According to r2SCAN meta-GGA, Ho3Co4Ge13 (Pm-3n) has a mean Bader atomic volume of holmium of 15.1 Å^3, a mean Bader atomic volume of cobalt of 12.8 Å^3 and a mean Bader atomic volume of germanium of 17.9 Å^3.
At the r2SCAN meta-GGA level, Al2Te4O11 (P21/c) shows a mean Bader atomic volume of aluminum of 3.2 Å^3, a mean Bader atomic volume of tellurium of 19.5 Å^3 and a mean Bader atomic volume of oxygen of 14.5 Å^3.
At the r2SCAN meta-GGA level, NiPd2 (Immm) shows a mean Bader atomic volume of nickel of 11.0 Å^3 and a mean Bader atomic volume of palladium of 15.0 Å^3.
At the r2SCAN+rVV10 level, K2Cd2PuTe4 (C2/m) shows a mean Bader atomic volume of potassium of 23.5 Å^3, a mean Bader atomic volume of cadmium of 22.8 Å^3, a mean Bader atomic volume of plutonium of 24.4 Å^3 and a mean Bader atomic volume of tellurium of 47.9 Å^3.
At the r2SCAN meta-GGA level, Na3Li2RuO6 (C2/m) shows a mean Bader atomic volume of sodium of 7.5 Å^3, a mean Bader atomic volume of lithium of 3.0 Å^3, a mean Bader atomic volume of ruthenium of 8.9 Å^3 and a mean Bader atomic volume of oxygen of 14.2 Å^3.
At the r2SCAN+rVV10 level, Cu2C4N2H4SI2 (P-1) shows a mean Bader atomic volume of copper of 13.9 Å^3, a mean Bader atomic volume of carbon of 9.3 Å^3, a mean Bader atomic volume of nitrogen of 12.9 Å^3, a mean Bader atomic volume of hydrogen of 5.1 Å^3, a mean Bader atomic volume of sulfur of 24.0 Å^3 and a mean Bader atomic volume of iodine of 43.7 Å^3.
At the r2SCAN+U level, Ca2NiSbO6 (P21/m) shows a mean Bader atomic volume of calcium of 11.2 Å^3, a mean Bader atomic volume of nickel of 8.1 Å^3, a mean Bader atomic volume of antimony of 8.6 Å^3 and a mean Bader atomic volume of oxygen of 12.6 Å^3.
At the r2SCAN meta-GGA level, YPt6Sn (P4/mmm) shows a mean Bader atomic volume of yttrium of 12.1 Å^3, a mean Bader atomic volume of platinum of 18.1 Å^3 and a mean Bader atomic volume of tin of 13.6 Å^3.
At the r2SCAN+rVV10 level, Tl3TaS4 (I-43m) shows a mean Bader atomic volume of thallium of 29.4 Å^3, a mean Bader atomic volume of tantalum of 14.4 Å^3 and a mean Bader atomic volume of sulfur of 30.3 Å^3.
According to r2SCAN+U, K2MnCl2F2 (I4/mmm) has a mean Bader atomic volume of potassium of 19.1 Å^3, a mean Bader atomic volume of manganese of 10.4 Å^3, a mean Bader atomic volume of chlorine of 32.8 Å^3 and a mean Bader atomic volume of fluorine of 15.0 Å^3.
According to r2SCAN meta-GGA, Sc5Mg2Ir2In (P4/mbm) has a mean Bader atomic volume of scandium of 13.4 Å^3, a mean Bader atomic volume of magnesium of 18.1 Å^3, a mean Bader atomic volume of iridium of 39.6 Å^3 and a mean Bader atomic volume of indium of 39.9 Å^3.
At the r2SCAN meta-GGA level, Ca2NpS4 (Pbam) shows a mean Bader atomic volume of calcium of 13.9 Å^3, a mean Bader atomic volume of neptunium of 19.0 Å^3 and a mean Bader atomic volume of sulfur of 31.0 Å^3.
At the r2SCAN meta-GGA level, NaLiThS3 (P21/m) shows a mean Bader atomic volume of sodium of 9.4 Å^3, a mean Bader atomic volume of lithium of 4.1 Å^3, a mean Bader atomic volume of thorium of 20.9 Å^3 and a mean Bader atomic volume of sulfur of 34.6 Å^3.
According to r2SCAN meta-GGA, Ca2LaSi4 (Immm) has a mean Bader atomic volume of calcium of 14.9 Å^3, a mean Bader atomic volume of lanthanum of 23.1 Å^3 and a mean Bader atomic volume of silicon of 26.5 Å^3.
At the r2SCAN+rVV10 level, BaSb2 (P2_1/m) shows a mean Bader atomic volume of barium of 28.5 Å^3 and a mean Bader atomic volume of antimony of 38.7 Å^3.
According to r2SCAN meta-GGA, Pd13Sb2 (P-1) has a mean Bader atomic volume of palladium of 15.5 Å^3 and a mean Bader atomic volume of antimony of 16.3 Å^3.
According to r2SCAN meta-GGA, Sc6FeCo5 (Immm) has a mean Bader atomic volume of scandium of 10.8 Å^3, a mean Bader atomic volume of iron of 20.4 Å^3 and a mean Bader atomic volume of cobalt of 20.5 Å^3.
According to r2SCAN meta-GGA, MoNi3Zn2 (P4/mmm) has a mean Bader atomic volume of molybdenum of 13.7 Å^3, a mean Bader atomic volume of nickel of 12.0 Å^3 and a mean Bader atomic volume of zinc of 11.2 Å^3.
According to r2SCAN meta-GGA, CaAuZnGe2 (I-4m2) has a mean Bader atomic volume of calcium of 14.3 Å^3, a mean Bader atomic volume of gold of 24.7 Å^3, a mean Bader atomic volume of zinc of 15.3 Å^3 and a mean Bader atomic volume of germanium of 21.8 Å^3.
At the r2SCAN meta-GGA level, SrZnIn2 (Cmcm) shows a mean Bader atomic volume of strontium of 21.0 Å^3, a mean Bader atomic volume of zinc of 21.2 Å^3 and a mean Bader atomic volume of indium of 30.9 Å^3.
According to r2SCAN meta-GGA, Y2ScHf3N6 (C2/m) has a mean Bader atomic volume of yttrium of 12.5 Å^3, a mean Bader atomic volume of scandium of 9.6 Å^3, a mean Bader atomic volume of hafnium of 11.1 Å^3 and a mean Bader atomic volume of nitrogen of 13.6 Å^3.
At the r2SCAN meta-GGA level, Rh2TaGe (I4/mmm) shows a mean Bader atomic volume of rhodium of 15.8 Å^3, a mean Bader atomic volume of tantalum of 12.7 Å^3 and a mean Bader atomic volume of germanium of 14.4 Å^3.
According to r2SCAN meta-GGA, manganese diphosphide (Pnnm) has a mean Bader atomic volume of manganese of 9.7 Å^3 and a mean Bader atomic volume of phosphorus of 15.5 Å^3.
At the r2SCAN meta-GGA level, Y8Ag2In (C2/m) shows a mean Bader atomic volume of yttrium of 23.0 Å^3, a mean Bader atomic volume of silver of 42.5 Å^3 and a mean Bader atomic volume of indium of 49.4 Å^3.
According to r2SCAN meta-GGA, LaMgCu (C2/m) has a mean Bader atomic volume of lanthanum of 28.0 Å^3, a mean Bader atomic volume of magnesium of 18.4 Å^3 and a mean Bader atomic volume of copper of 27.4 Å^3.
According to r2SCAN meta-GGA, Nb2Pd2Pt (Immm) has a mean Bader atomic volume of niobium of 13.3 Å^3, a mean Bader atomic volume of palladium of 16.3 Å^3 and a mean Bader atomic volume of platinum of 19.9 Å^3.
According to r2SCAN meta-GGA, SrMgTiPt2 (I-4m2) has a mean Bader atomic volume of strontium of 18.6 Å^3, a mean Bader atomic volume of magnesium of 6.0 Å^3, a mean Bader atomic volume of titanium of 12.5 Å^3 and a mean Bader atomic volume of platinum of 34.3 Å^3.
At the r2SCAN meta-GGA level, WFeNi14 (P4/mmm) shows a mean Bader atomic volume of tungsten of 13.2 Å^3, a mean Bader atomic volume of iron of 9.9 Å^3 and a mean Bader atomic volume of nickel of 10.8 Å^3.
At the r2SCAN meta-GGA level, Zr3NbC4 (R-3m) shows a mean Bader atomic volume of zirconium of 11.3 Å^3, a mean Bader atomic volume of niobium of 11.4 Å^3 and a mean Bader atomic volume of carbon of 13.8 Å^3.
At the r2SCAN meta-GGA level, Cu6Au5Ga (Cmmm) shows a mean Bader atomic volume of copper of 11.3 Å^3, a mean Bader atomic volume of gold of 18.2 Å^3 and a mean Bader atomic volume of gallium of 13.1 Å^3.
According to r2SCAN meta-GGA, Sc2BiN (P4/nmm) has a mean Bader atomic volume of scandium of 11.0 Å^3, a mean Bader atomic volume of bismuth of 40.9 Å^3 and a mean Bader atomic volume of nitrogen of 14.8 Å^3.
According to r2SCAN meta-GGA, Pd3AgHg2 (Cmmm) has a mean Bader atomic volume of palladium of 16.6 Å^3, a mean Bader atomic volume of silver of 16.0 Å^3 and a mean Bader atomic volume of mercury of 18.1 Å^3.